Calculated properties

* formation of C$_2$H$_5$* and I* from CH$_3$CH$_2$I* on the Rh(111) slab with Cp preadsorbed at a surface density of 1.9 nm⁻², slab area 1.57 × 10⁻¹⁴ cm² per cell: RPBE//rev-vdW-DF2 (remark: the clean surface's cell may differ in width) ΔE$_{TS}$ relative to the clean surface (gas-phase reference for both) 0.44 eV
* surface reaction HCOOH* → HCO* + OH* on the (10$\bar{1}$5) facet of Ru precovered with 1.2 1,3-CHD nm⁻², 1.69 nm² cell, chd: 1,3-cyclohexadiene: rev-vdW-DF2 (remark: this method missed its lab check on clean surfaces' barriers; the clean surface's cell may differ in width) ΔE$_{TS}$ relative to the clean surface (gas-phase reference for both) 0.18 eV
* the reaction (CH3)2NNH2* → CH3N(CH2)NH2* + H* on Ir(111) precovered with 1.9 (EtCp) per nm², 1.61 nm² cell: rev-vdW-DF2 (remark: this method missed its lab check on clean surfaces' barriers; the clean surface's cell may differ in width) ΔE$_{TS}$ relative to the clean surface (gas-phase reference for both) 0.59 eV